Relaxed structures from a DFT study of interstitial H near the interface of SiO2 on the polar faces of 4H-SiC (model 3)

They can include metastable forms and reference structures, such as a clean host or a free molecule. Learned potentials proposed many of the starting structures, and made any amorphous part.

A periodic cell (C91H9O62Si119, charge -1), relaxed in r2SCAN:
281
Lattice="11.0972 0 0 -0.4268 11.089 0 -0.2774 0.1456 26.3739" pbc="T T T"
C 3.271 7.462 0.54
C 4.105 4.481 0.599
C 7.971 0.799 0.699
C 4.999 1.526 0.728
C 2.002 2.256 0.683
C 7.108 3.754 0.684
C 1.119 5.234 0.723
C 5.518 9.64 0.653
C 2.508 10.382 0.743
C 10.087 2.982 0.767
C 9.268 5.953 0.8
C 6.284 6.689 0.763
C 0.282 8.201 0.81
C 8.455 8.914 0.867
C 10.366 11.082 1.015
Si 2.844 5.73 1.233
Si 1.489 0.488 1.266
Si 6.689 2.024 1.323
Si 3.695 2.752 1.274
Si 0.714 3.487 1.286
Si 8.822 4.231 1.333
Si 5.817 4.97 1.301
Si 4.996 7.941 1.277
Si 2.021 8.672 1.289
Si 4.194 10.875 1.298
Si 9.629 1.285 1.437
Si -0.132 6.465 1.359
Si 7.987 7.168 1.358
Si 7.158 10.172 1.376
Si 10.119 9.384 1.544
C 1.576 0.532 3.233
C 6.701 2.026 3.22
C 3.707 2.765 3.184
C 0.729 3.491 3.198
C 8.824 4.237 3.231
C 5.832 4.973 3.198
C 2.86 5.731 3.158
C -0.124 6.454 3.249
C 7.986 7.203 3.248
C 4.988 7.939 3.185
C 2.024 8.675 3.206
C 4.164 10.885 3.206
C 9.665 1.304 3.307
C 7.142 10.161 3.254
C 10.135 9.39 3.378
Si 3.281 1.029 3.814
Si 5.407 3.25 3.83
Si 2.432 3.998 3.808
Si 10.549 4.723 3.845
Si 7.545 5.47 3.845
Si 4.557 6.214 3.815
Si 1.589 6.955 3.838
Si 6.697 8.428 3.848
Si 3.719 9.17 3.834
Si 6.277 0.3 3.858
Si 0.31 1.769 3.857
Si 8.397 2.527 3.887
Si 9.697 7.67 3.913
Si 0.755 9.911 3.891
Si 8.848 10.65 3.905
C 3.293 1.037 5.736
C 5.417 3.253 5.732
C 2.435 4.002 5.723
C 7.55 5.471 5.746
C 4.562 6.214 5.723
C 1.588 6.954 5.747
C 6.697 8.424 5.75
C 3.716 9.167 5.744
C 6.279 0.294 5.755
C 0.307 1.778 5.764
C 8.402 2.52 5.775
C 10.55 4.73 5.751
C 9.692 7.675 5.798
C 0.745 9.904 5.793
C 8.839 10.642 5.793
Si 3.709 2.763 6.348
Si 1.59 0.548 6.386
Si 9.696 1.285 6.379
Si 6.694 2.022 6.366
Si 0.736 3.502 6.37
Si 8.841 4.245 6.368
Si 5.838 4.98 6.351
Si 2.861 5.72 6.36
Si -0.114 6.454 6.386
Si 7.98 7.194 6.378
Si 4.987 7.933 6.364
Si 2.017 8.672 6.39
Si 10.128 9.41 6.403
Si 7.13 10.146 6.381
Si 4.139 10.893 6.363
C 6.696 2.016 8.249
C 3.708 2.765 8.244
C 5.839 4.983 8.243
C 1.583 0.549 8.294
C 9.698 1.279 8.264
C 0.74 3.507 8.272
C 8.851 4.25 8.252
C 2.86 5.72 8.262
C -0.108 6.468 8.284
C 7.989 7.199 8.265
C 4.986 7.93 8.261
C 2.013 8.671 8.293
C 10.127 9.415 8.304
C 7.133 10.136 8.271
C 4.136 10.889 8.259
Si 7.134 3.752 8.842
Si 10.97 0.054 8.928
Si 7.988 0.78 8.866
Si 4.977 1.531 8.87
Si 2.017 2.276 8.912
Si 10.127 3.001 8.877
Si 4.128 4.483 8.881
Si 1.16 5.232 8.911
Si 9.28 5.978 8.888
Si 6.283 6.71 8.873
Si 3.283 7.435 8.917
Si 0.31 8.192 8.942
Si 8.423 8.913 8.922
Si 5.419 9.655 8.884
Si 2.434 10.398 8.911
C 7.982 0.768 10.743
C 7.14 3.753 10.709
C 10.962 0.062 10.846
C 4.971 1.532 10.76
C 2.022 2.285 10.829
C 10.127 2.991 10.762
C 4.124 4.486 10.783
C 1.156 5.238 10.818
C 9.298 5.982 10.778
C 6.295 6.713 10.756
C 3.277 7.43 10.835
C 8.434 8.903 10.842
C 5.419 9.648 10.775
C 2.433 10.402 10.813
C 0.316 8.207 10.871
Si 6.699 2.019 11.287
Si 8.86 4.245 11.318
Si 5.852 4.983 11.312
Si 1.585 0.556 11.44
Si 9.646 1.29 11.43
Si 0.719 3.513 11.416
Si 8.002 7.158 11.443
Si 5 7.917 11.396
Si 7.132 10.136 11.391
Si 4.148 10.888 11.393
Si 3.738 2.777 11.466
Si 2.851 5.699 11.476
Si -0.105 6.477 11.469
Si 2.028 8.694 11.494
Si 10.129 9.435 11.518
C 6.695 1.999 13.101
C 8.887 4.256 13.144
C 5.837 4.987 13.131
C 1.586 0.59 13.327
C 0.69 3.519 13.3
C 5.008 7.883 13.274
C 7.119 10.112 13.27
C 4.17 10.885 13.28
C 9.593 1.301 13.36
C 2.848 5.678 13.444
C -0.079 6.489 13.394
C 8.008 7.112 13.375
C 2.061 8.723 13.437
C 3.772 2.785 13.451
C 10.135 9.462 13.489
Si 6.302 0.336 13.779
Si 0.22 1.796 13.848
Si 3.341 1.029 13.916
Si 8.264 2.655 13.867
Si 5.627 3.302 13.896
Si 10.497 4.762 13.895
Si 7.517 5.267 13.89
Si 4.616 6.14 13.872
Si 6.72 8.356 13.853
Si 2.37 3.916 14.048
Si 1.635 6.997 14.045
Si 9.697 7.685 14.025
Si 3.834 9.164 13.97
Si 8.757 10.663 14.006
Si 0.788 9.995 14.073
C 7.144 3.729 15.118
O 6.422 0.557 15.398
O 3.404 0.862 15.541
O 0.074 1.865 15.464
O 10.204 4.832 15.53
O 4.847 5.939 15.485
H 9.684 7.652 15.509
O 6.684 8.26 15.481
O 4.204 9.149 15.606
O 8.435 10.682 15.644
O 2.031 3.638 15.686
O 1.772 7.189 15.686
O 1.002 10.246 15.721
H 7.151 3.721 16.203
Si 0.996 2.646 16.53
Si 5.526 8.751 16.503
Si 7.086 11.107 16.462
Si 2.389 0.174 16.593
Si 10.51 4.886 17.114
Si 4.714 6.04 17.083
Si 1.873 6.746 17.241
O 1.688 1.444 17.347
O 6.275 9.956 17.292
O 7.886 1.205 17.473
O -0.015 3.426 17.525
O 3.181 5.849 17.501
O 0.598 5.862 17.519
O 5.191 7.535 17.515
O 5.54 4.869 17.808
O 2.743 10.543 17.794
O 9.324 5.509 18.029
O 1.851 7.851 18.421
Si 7.612 1.657 18.98
O 7.088 3.188 19.034
Si 5.772 4.114 19.22
Si 9.637 6.3 19.442
O 10.526 7.675 19.401
Si 2.607 10.549 19.408
O 4.516 3.183 19.638
O 6.514 0.699 19.707
Si 0.925 8.242 19.711
O 9.006 1.524 19.791
O 1.175 9.855 19.806
O 3.857 9.633 19.893
O 3.103 0.953 20.042
O 8.191 6.729 19.99
O 6.025 5.239 20.349
O 10.413 5.216 20.373
O 5.905 7.905 20.456
Si 3.874 2.191 20.762
Si 6.795 6.597 20.778
Si 4.796 8.944 21.014
O 1.353 7.672 21.173
Si 6.288 0.605 21.326
Si 9.078 1.647 21.402
O 5.039 1.557 21.698
O 2.915 3.052 21.721
O 9.411 3.17 21.76
Si 10.335 4.482 21.813
O 5.58 10.162 21.757
O 10.184 0.681 22.04
O 7.629 1.202 22.004
O 2.778 5.701 21.97
O 3.839 8.104 21.985
Si 2.49 7.271 22.261
O 0.686 4.145 22.409
O 7.123 6.474 22.356
Si 2.291 4.277 22.569
O 9.58 5.476 22.808
Si 8.225 6.027 23.447
O 9.094 9.646 23.39
Si 9.753 11.132 23.528
O 2.098 7.557 23.835
O 0.617 0.173 24.021
O 2.711 4.274 24.128
O 8.758 7.28 24.29
O 9.162 0.794 24.548
O 7.605 5.023 24.517
O 6.624 8.716 24.475
Si 8.236 8.774 24.455
O 5.236 3.946 24.634
O 4.145 8.983 24.598
O 7.341 2.478 24.659
O 4.169 6.338 24.744
O 6.027 11.151 24.668
Si 3.269 7.679 25.018
Si 3.922 4.763 25.102
Si 7.683 1.01 25.213
Si 6.745 3.853 25.209
Si 5.48 9.686 25.168
Si 1.458 0.61 25.392
O 1.816 2.267 25.547
O 2.32 10.631 25.601
O 8.63 9.38 25.884
H 4.728 1.657 26.005
H 9.79 3.076 26.043
H 0.789 5.39 25.997
H 6.053 6.833 26.042
H 9.012 6.114 26.085
H -0.078 8.388 26.09
H 9.962 11.148 26.316

A periodic cell (C91H9O62Si119, charge -1), relaxed in r2SCAN:
281
Lattice="11.0972 0 0 -0.4268 11.089 0 -0.2774 0.1456 26.3739" pbc="T T T"
C 4.094 4.512 0.624
C 7.979 0.804 0.668
C 4.987 1.54 0.716
C 10.098 3.033 0.75
C 7.117 3.789 0.684
C 3.285 7.499 0.739
C 5.449 9.646 0.684
C -0.012 0.072 0.778
C 1.913 2.204 0.768
C 1.136 5.247 0.777
C 9.27 5.987 0.816
C 6.276 6.728 0.782
C 8.466 8.998 0.837
C 0.29 8.198 0.859
C 2.369 10.429 0.867
Si 3.677 2.774 1.237
Si 9.723 1.281 1.279
Si 6.699 2.049 1.31
Si 8.82 4.263 1.338
Si 5.816 5.001 1.309
Si 2.857 5.794 1.3
Si 4.952 7.943 1.338
Si 4.146 10.891 1.293
Si 0.697 3.525 1.357
Si -0.13 6.477 1.394
Si 7.99 7.219 1.358
Si 2.026 8.65 1.403
Si 10.187 9.464 1.437
Si 7.116 10.193 1.362
Si 1.587 0.557 1.639
C 9.691 1.292 3.212
C 6.695 2.037 3.207
C 3.689 2.772 3.178
C 8.827 4.252 3.235
C 5.832 4.993 3.209
C 2.856 5.73 3.225
C 7.989 7.229 3.249
C 5.001 7.958 3.249
C 7.13 10.177 3.248
C 4.137 10.899 3.217
C 0.715 3.513 3.253
C -0.124 6.471 3.281
C 2.003 8.691 3.305
C 10.138 9.445 3.314
C 1.578 0.56 3.431
Si 8.406 2.524 3.844
Si 5.405 3.269 3.824
Si 2.43 4.013 3.848
Si 7.547 5.489 3.848
Si 4.557 6.231 3.85
Si 6.269 0.31 3.853
Si 3.313 1.059 3.893
Si 0.276 1.808 3.916
Si 10.538 4.75 3.877
Si 1.589 6.958 3.89
Si 9.698 7.709 3.894
Si 6.697 8.446 3.87
Si 3.717 9.176 3.88
Si 8.841 10.668 3.882
Si 0.736 9.9 3.965
C 8.412 2.522 5.749
C 5.419 3.264 5.732
C 6.278 0.303 5.754
C 3.305 1.052 5.786
C 0.293 1.796 5.801
C 2.438 4.002 5.756
C 10.549 4.747 5.775
C 7.556 5.485 5.75
C 4.568 6.223 5.753
C 1.59 6.959 5.788
C 9.698 7.704 5.789
C 6.707 8.44 5.768
C 3.719 9.182 5.781
C 0.734 9.913 5.842
C 8.842 10.659 5.781
Si 1.587 0.562 6.415
Si 9.688 1.294 6.394
Si 6.7 2.03 6.359
Si 3.719 2.778 6.38
Si 0.735 3.52 6.397
Si 8.841 4.251 6.367
Si 5.846 4.991 6.36
Si 2.867 5.726 6.386
Si -0.116 6.473 6.401
Si 7.988 7.21 6.382
Si 4.996 7.944 6.383
Si 2.019 8.679 6.421
Si 10.118 9.426 6.424
Si 7.134 10.158 6.385
Si 4.15 10.901 6.393
C 6.705 2.022 8.247
C 5.85 4.987 8.25
C 1.588 0.56 8.313
C 9.699 1.285 8.275
C 3.719 2.774 8.265
C 0.744 3.516 8.289
C 8.855 4.25 8.253
C 2.868 5.726 8.28
C -0.108 6.479 8.295
C 7.998 7.206 8.269
C 4.996 7.937 8.276
C 2.019 8.68 8.314
C 10.126 9.425 8.318
C 7.141 10.146 8.276
C 4.148 10.896 8.279
Si 7.141 3.755 8.848
Si 10.973 0.062 8.942
Si 7.993 0.786 8.877
Si 4.99 1.539 8.884
Si 2.026 2.286 8.929
Si 10.131 3.006 8.887
Si 4.141 4.49 8.893
Si 1.165 5.241 8.92
Si 9.282 5.981 8.891
Si 6.293 6.714 8.88
Si 3.293 7.442 8.929
Si 8.427 8.919 8.934
Si 5.43 9.661 8.897
Si 2.443 10.407 8.925
Si 0.313 8.201 8.954
C 7.152 3.753 10.714
C 7.992 0.771 10.752
C 4.986 1.534 10.77
C 2.035 2.289 10.839
C 10.137 2.993 10.77
C 4.14 4.486 10.785
C 1.164 5.24 10.818
C 9.302 5.981 10.776
C 6.307 6.714 10.76
C 3.289 7.433 10.839
C 5.433 9.651 10.784
C 2.446 10.409 10.82
C 10.972 0.066 10.857
C 0.324 8.211 10.874
C 8.443 8.906 10.851
Si 6.712 2.021 11.299
Si 8.869 4.246 11.325
Si 5.866 4.984 11.317
Si 1.598 0.559 11.448
Si 9.656 1.293 11.441
Si 0.73 3.515 11.421
Si 8.012 7.159 11.448
Si 5.013 7.919 11.399
Si 7.144 10.14 11.403
Si 4.163 10.891 11.403
Si 3.753 2.78 11.473
Si 2.867 5.695 11.467
Si -0.103 6.476 11.459
Si 2.041 8.7 11.49
Si 10.139 9.438 11.528
C 6.71 1.999 13.11
C 8.9 4.256 13.149
C 5.853 4.987 13.134
C 1.604 0.587 13.331
C 0.705 3.515 13.303
C 5.025 7.883 13.274
C 7.135 10.114 13.28
C 4.187 10.882 13.288
C 9.608 1.301 13.37
C 2.867 5.665 13.411
C -0.076 6.482 13.368
C 8.022 7.112 13.378
C 2.078 8.721 13.419
C 3.789 2.783 13.451
C 10.152 9.462 13.497
Si 6.318 0.337 13.792
Si 3.359 1.027 13.92
Si 0.238 1.791 13.853
Si 8.278 2.656 13.877
Si 5.642 3.303 13.903
Si 10.512 4.757 13.893
Si 7.531 5.268 13.896
Si 4.627 6.141 13.862
Si 6.736 8.356 13.857
Si 2.387 3.91 14.043
Si 1.644 6.978 13.968
Si 9.715 7.681 14.024
Si 3.85 9.157 13.972
Si 8.774 10.663 14.017
Si 0.811 9.989 14.077
C 7.158 3.733 15.125
O 6.445 0.566 15.409
O 3.434 0.863 15.542
O 0.107 1.844 15.467
O 10.234 4.823 15.529
O 4.844 5.949 15.475
H 9.712 7.635 15.507
O 6.706 8.264 15.483
O 1.771 7.118 15.585
O 4.223 9.135 15.608
O 2.062 3.623 15.682
O 1.051 10.23 15.721
O 8.454 10.683 15.653
H 7.162 3.726 16.21
Si 1.037 2.62 16.531
Si 5.55 8.751 16.51
Si 7.109 11.116 16.476
Si 2.438 0.154 16.6
Si 10.559 4.859 17.111
Si 4.726 6.044 17.075
Si 1.884 6.745 17.134
O 6.294 9.962 17.296
O 1.725 1.42 17.351
O 7.927 1.215 17.481
O 0.024 3.398 17.52
O 0.656 5.829 17.505
O 3.193 5.896 17.499
O 5.239 7.525 17.517
O 5.503 4.828 17.773
O 2.822 10.537 17.785
O 9.399 5.476 18.055
O 1.796 8.02 18.093
Si 7.646 1.707 18.977
O 7.081 3.22 19.013
Si 5.762 4.138 19.214
O -0.442 7.627 19.417
Si 2.745 10.492 19.402
Si 9.793 6.237 19.467
Si 1.092 8.17 19.549
O 6.571 0.727 19.702
O 4.528 3.213 19.708
O 9.044 1.657 19.794
O 4.039 9.605 19.83
O 1.356 9.752 19.866
O 3.201 0.901 20.013
O 8.375 6.607 20.095
O 6.04 5.331 20.26
O 10.6 5.139 20.355
O 6.262 8.013 20.365
O 1.841 7.294 20.662
Si 3.897 2.15 20.776
Si 6.922 6.589 20.765
Si 5.037 8.926 20.916
Si 6.337 0.635 21.32
Si 9.107 1.731 21.407
O 5.063 1.533 21.715
O 2.859 2.89 21.749
O 5.698 10.175 21.733
Si 10.47 4.531 21.849
O 4.203 7.876 21.784
O 9.553 3.201 21.858
O 10.092 0.622 22.028
O 7.628 1.35 21.981
O 3.084 5.493 21.996
Si 2.796 7.096 21.959
O 7.136 6.355 22.358
O 0.795 4.234 22.518
Si 2.408 4.171 22.628
O 9.693 5.626 22.731
O 2.127 7.675 23.272
O 8.641 9.639 23.293
Si 8.291 5.969 23.422
Si 9.404 11.06 23.485
O 2.828 4.044 24.196
O -0.235 11.04 24.174
O 8.585 7.258 24.336
O 8.899 0.885 24.438
O 7.908 4.782 24.436
Si 7.961 8.722 24.449
O 6.355 8.59 24.542
O 5.355 4.5 24.637
O 6.89 2.422 24.697
O 3.823 9.139 24.651
O 5.873 11.067 24.672
O 3.673 6.455 24.777
Si 2.774 7.852 24.858
Si 3.866 4.907 25.131
Si 7.464 1.002 25.189
Si 6.753 3.937 25.197
Si 5.25 9.638 25.189
H 1.403 8.128 25.254
Si 0.758 0.433 25.596
O 1.266 2.02 25.722
O 8.478 9.427 25.803
O 1.706 10.64 25.819
H 4.712 1.663 25.991
H 9.858 3.211 26.026
H 0.808 5.395 26.052
H 9.035 6.147 26.1
H 5.987 6.888 26.06
H -0.015 8.36 26.139

A periodic cell (C91H9O62Si119, charge -1), relaxed in r2SCAN:
281
Lattice="11.0972 0 0 -0.4268 11.089 0 -0.2774 0.1456 26.3739" pbc="T T T"
C 4.14 4.486 0.608
C 3.3 7.462 0.603
C 0.069 0.126 0.668
C 8.03 0.777 0.698
C 5.039 1.517 0.709
C 10.138 3.01 0.738
C 7.147 3.755 0.692
C 0.432 8.076 0.734
Si 10.24 9.408 0.701
C 5.516 9.627 0.664
C 1.993 2.189 0.767
C 1.168 5.196 0.758
C 9.31 5.966 0.814
C 6.329 6.702 0.759
C 8.415 8.965 0.77
C 2.414 10.401 0.823
Si 9.783 1.254 1.272
Si 6.745 2.017 1.325
Si 3.734 2.746 1.252
Si 0.74 3.482 1.347
Si 8.862 4.239 1.333
Si 5.862 4.976 1.306
Si 2.877 5.726 1.271
Si 5.028 7.937 1.3
Si 4.194 10.863 1.264
Si -0.085 6.437 1.39
Si 8.034 7.198 1.369
Si 2.05 8.641 1.378
Si 7.16 10.181 1.417
Si 1.621 0.526 1.602
C 9.735 1.264 3.197
C 6.729 2.015 3.213
C 3.73 2.753 3.178
C 0.751 3.487 3.24
C 8.86 4.226 3.227
C 5.864 4.972 3.2
C 2.891 5.718 3.185
C 8.015 7.201 3.246
C 5.014 7.932 3.203
C 10.159 9.401 3.218
C 4.171 10.878 3.194
C -0.092 6.446 3.265
C 2.046 8.659 3.26
C 7.156 10.161 3.271
C 1.61 0.53 3.395
Si 8.448 2.492 3.838
Si 5.441 3.249 3.826
Si 2.462 3.991 3.831
Si 7.583 5.468 3.844
Si 4.588 6.208 3.832
Si 9.737 7.724 3.847
Si 8.912 10.609 3.834
Si 6.298 0.291 3.858
Si 3.338 1.03 3.875
Si 0.312 1.776 3.899
Si 10.57 4.728 3.867
Si 1.613 6.939 3.867
Si 6.728 8.424 3.855
Si 3.742 9.162 3.858
Si 0.714 9.86 3.887
C 8.44 2.502 5.742
C 5.445 3.249 5.73
C 2.464 3.992 5.74
C 7.58 5.464 5.744
C 4.59 6.208 5.736
C 6.298 0.289 5.754
C 3.329 1.035 5.77
C 0.323 1.777 5.786
C 10.575 4.728 5.764
C 1.615 6.942 5.766
C 9.721 7.681 5.768
C 6.724 8.418 5.753
C 3.744 9.166 5.76
C 0.761 9.891 5.798
C 8.87 10.64 5.759
Si 1.609 0.535 6.392
Si 9.715 1.268 6.378
Si 6.727 2.014 6.354
Si 3.742 2.763 6.368
Si 0.759 3.502 6.385
Si 8.866 4.232 6.36
Si 5.869 4.977 6.354
Si 2.889 5.714 6.375
Si -0.097 6.46 6.384
Si 8.016 7.192 6.366
Si 5.017 7.93 6.373
Si 2.037 8.667 6.398
Si 10.145 9.405 6.393
Si 7.164 10.143 6.366
Si 4.171 10.886 6.384
C 6.723 2.013 8.242
C 8.873 4.24 8.248
C 5.864 4.979 8.246
C 1.606 0.545 8.299
C 9.719 1.273 8.264
C 3.735 2.764 8.257
C 0.764 3.505 8.281
C 2.885 5.717 8.273
C -0.088 6.468 8.285
C 8.015 7.195 8.26
C 5.011 7.927 8.268
C 2.036 8.669 8.3
C 10.147 9.412 8.303
C 7.159 10.134 8.264
C 4.163 10.885 8.272
Si 7.158 3.747 8.843
Si 10.991 0.048 8.929
Si 8.011 0.775 8.866
Si 5.006 1.53 8.876
Si 2.041 2.273 8.919
Si 10.148 2.995 8.879
Si 4.154 4.482 8.892
Si 1.181 5.233 8.915
Si 9.302 5.974 8.885
Si 6.31 6.707 8.873
Si 3.307 7.434 8.923
Si 0.33 8.191 8.944
Si 8.447 8.91 8.92
Si 5.448 9.652 8.887
Si 2.458 10.395 8.918
C 8.003 0.766 10.745
C 7.161 3.751 10.711
C -0.114 0.06 10.849
C 4.995 1.531 10.765
C 2.044 2.284 10.835
C 10.148 2.989 10.764
C 4.145 4.486 10.791
C 1.175 5.238 10.822
C 9.318 5.979 10.777
C 6.317 6.711 10.757
C 3.299 7.43 10.841
C 8.455 8.902 10.843
C 5.443 9.648 10.778
C 2.455 10.402 10.82
C 0.336 8.206 10.874
Si 6.722 2.018 11.292
Si 8.88 4.243 11.319
Si 5.874 4.982 11.316
Si 1.606 0.555 11.446
Si 9.668 1.289 11.432
Si 0.739 3.512 11.42
Si 8.023 7.157 11.444
Si 5.023 7.918 11.397
Si 7.155 10.136 11.396
Si 4.171 10.888 11.398
Si 3.76 2.776 11.473
Si 2.871 5.7 11.481
Si -0.086 6.476 11.471
Si 2.049 8.694 11.499
Si 10.149 9.434 11.521
C 6.716 2.001 13.105
C 8.905 4.257 13.145
C 5.855 4.99 13.136
C 1.606 0.591 13.333
C 0.709 3.521 13.305
C 5.028 7.888 13.275
C 7.14 10.114 13.276
C 4.191 10.887 13.287
C 9.613 1.302 13.364
C 2.864 5.681 13.448
C -0.063 6.489 13.397
C 8.027 7.113 13.377
C 2.081 8.725 13.441
C 3.791 2.784 13.461
C 10.154 9.462 13.492
Si 6.324 0.339 13.786
Si 3.36 1.027 13.928
Si 0.239 1.797 13.853
Si 8.284 2.657 13.871
Si 5.647 3.304 13.902
Si 10.513 4.762 13.9
Si 7.536 5.269 13.893
Si 4.631 6.147 13.869
Si 6.74 8.357 13.857
Si 1.649 7 14.048
Si 9.715 7.686 14.028
Si 3.855 9.166 13.973
Si 8.778 10.665 14.011
Si 2.388 3.918 14.053
Si 0.805 9.996 14.078
C 7.163 3.732 15.123
O 6.449 0.566 15.405
O 0.091 1.868 15.468
O 10.209 4.829 15.535
O 4.847 5.964 15.483
H 9.701 7.653 15.512
O 6.703 8.263 15.486
O 3.422 0.848 15.553
O 4.225 9.154 15.61
O 8.459 10.687 15.65
O 2.049 3.642 15.691
O 1.765 7.203 15.69
O 1.01 10.246 15.727
H 7.168 3.727 16.208
Si 1.013 2.65 16.534
Si 5.548 8.759 16.508
Si 7.113 11.116 16.471
Si 2.398 0.168 16.605
Si 10.51 4.882 17.121
Si 4.705 6.064 17.077
Si 1.858 6.762 17.245
O 6.299 9.964 17.296
O 1.705 1.448 17.351
O 7.924 1.21 17.486
O 0.001 3.427 17.53
O 0.588 5.87 17.519
O 3.174 5.88 17.503
O 5.205 7.548 17.523
O 5.511 4.871 17.782
O 2.724 10.525 17.818
O 9.322 5.488 18.047
O 1.821 7.853 18.437
Si 7.608 1.699 18.975
O 7.035 3.209 18.998
Si 5.712 4.116 19.194
O 10.505 7.647 19.443
Si 2.587 10.525 19.433
Si 9.615 6.271 19.468
O 4.453 3.18 19.596
O 6.526 0.722 19.695
Si 0.907 8.219 19.741
O 8.99 1.669 19.815
O 1.157 9.832 19.846
O 3.835 9.606 19.92
O 8.159 6.686 20.011
O 3.068 0.939 20.055
O 5.947 5.238 20.328
O 10.398 5.18 20.393
O 5.886 7.886 20.561
Si 3.829 2.2 20.742
Si 6.761 6.551 20.806
Si 4.777 8.955 21.071
O 1.35 7.63 21.194
Si 6.262 0.65 21.308
Si 9.034 1.728 21.429
O 5.009 1.596 21.67
O 2.888 3.074 21.712
O 5.559 10.212 21.739
O 9.412 3.217 21.895
Si 10.354 4.526 21.872
O 10.076 0.66 22.013
O 7.572 1.297 22.001
O 2.807 5.714 22.082
O 3.797 8.162 22.067
Si 2.469 7.285 22.323
O 7.113 6.317 22.368
O 0.699 4.177 22.476
Si 2.307 4.272 22.625
O 9.666 5.619 22.826
O 8.81 9.611 23.254
Si 8.248 5.995 23.465
Si 9.533 11.052 23.468
O 2.023 7.573 23.886
O 6.295 8.703 24.024
O -0.059 11.204 24.038
O 2.75 4.186 24.19
Si 7.9 8.753 24.29
O 8.546 7.3 24.351
O 9.012 0.731 24.515
O 7.804 4.883 24.513
O 5.312 4.116 24.618
O 7.206 2.418 24.686
O 3.943 9.11 24.731
O 5.89 11.149 24.678
O 4.101 6.396 24.758
Si 3.948 4.813 25.115
Si 3.186 7.719 25.078
Si 5.432 9.644 25.13
Si 7.572 0.955 25.224
Si 6.788 3.854 25.218
Si 0.876 0.5 25.518
H 9.91 9.448 25.54
O 1.456 2.052 25.691
O 7.658 9.351 25.783
O 1.747 10.586 25.769
H 4.769 1.655 25.984
H 9.894 3.185 26.013
H 0.827 5.342 26.034
H 6.078 6.849 26.035
H 0.336 8.028 26.042
H 9.066 6.138 26.099
